Cs2SF6 (space group P-3m1) was studied in r²SCAN+rVV10, where its mean atomic volume equals 18 Å3/atom.